Calculated properties

The (110) facet of orthorhombic ordered MgTe0.25Se0.5S0.25 (No. 31) was studied in r2SCAN, where its specific surface energy equals 0.47 J/m². orthorhombic BaV3O6 (No. 71) was studied in HSE06, where its theoretical lowest direct bandgap equals 0.45 eV. The (011) facet of orthorhombic Ti3Ru (No. 71) was studied in r2SCAN, where its specific surface energy equals 2.29 J/m². Within r2SCAN, the (112) facet of orthorhombic Pd6Si (No. 63) is found to have a specific surface energy of 1.56 J/m². Within r2SCAN, orthorhombic ScRhGe (No. 62) is found to have a modulus of elasticity in shear of 66 GPa and a Young's modulus (Y) of 173 GPa. Within r2SCAN+U, the (110) surface of La3VO6 (Cmc21) is found to have a specific surface energy of 0.79 J/m². tetragonal Cu3AsTe4 (No. 121) was studied in r2SCAN+rVV10, where its cell volume per atom equals 26.1 Å³ per atom. The (331) facet of zinc blende ZnPo was studied in r2SCAN (remark: may be polar), where its specific surface energy equals 0.36 J/m². pyrochlore Lu2V2O7 was studied in HSE06, where its theoretical bandgap energy equals 2.06 eV. monoclinic Cd2Sn2As3N (No. 5) was studied in r2SCAN+rVV10, where its total magnetic moment per atom equals 0.00 Bohr magnetons per atom. Within r2SCAN+rVV10, tetragonal Y4BiTe3 (No. 139) is found to have a cell volume per atom of 29.5 Å³ per atom. Within r2SCAN, a neutral O vacancy in tetragonal ZnGeTeO6 (No. 102) (at the O-rich extreme) is found to have an E_f of 2.33 eV. The (113) facet of orthorhombic Co7Ir3 (No. 38) was studied in r2SCAN, where its specific surface energy equals 2.38 J/m². Co incorporated on the Ga sublattice in β-Ga2O3 was studied in r2SCAN, against HSE06's band edges, where its defect donor level below the conduction band edge equals 2.77 eV, its depth of the deepest Co level equals 1.41 eV and its acceptor energy level E_A measured from the top of the valence band equals 3.20 eV. Within r2SCAN+rVV10, rhombohedral LiPdSn2 (No. 160) is found to have a ρ of 6.95 g/cc, a formation energy with respect to competing phases of 32 meV/atom, a cohesive energy E_c of 3.67 eV/atom and a DOS at the Fermi level of 0.28 per eV per atom. rock-salt BaSe (Fm-3m) was studied in HSE06, where its theoretical lowest direct bandgap equals 3.04 eV and its theoretical E_g (with SOC) equals 2.66 eV. In experiments on it, the smallest direct gap is 3.66 eV (NaCl type, single crystal, 2 K, direct gap at X point) and the band gap is 3.42 eV (NaCl type, single crystal, 2 K, indirect, X conduction band to Gamma valence band). The (101) surface of CaMgPd (Pnma) was studied in r2SCAN, where its specific surface energy equals 0.81 J/m². triclinic Mn2VSbO6 (No. 1) was studied in r2SCAN+U, where its ΔE_f equals -2.06 eV/atom. cubic LiPd7 (No. 225) was studied in r2SCAN, where its bulk modulus equals 161 GPa. Within r2SCAN+U, orthorhombic LiMnVO4 (No. 63) is found to have a modulus of elasticity in shear of 48 GPa and a Young's modulus (Y) of 125 GPa. tetragonal BeCdSn2As4 (No. 82) was studied in the study of doping limits (r2SCAN, against HSE06's band edges), where its n-type pinning energy below the CBM equals -0.251 eV and its p-type doping limit above the VBM equals -0.06 eV. AcNbO4 (Cmc21) was studied in r2SCAN, where its cell volume per atom equals 14.2 Å³ per atom. Within HSE06, monoclinic La2MgNbO6 (No. 14) is found to have a theoretical bandgap energy of 1.68 eV. Within r2SCAN+rVV10, tetragonal PbGe3 (No. 115) is found to have a modulus of elasticity in shear of 33 GPa and a Young's modulus (Y) of 83 GPa.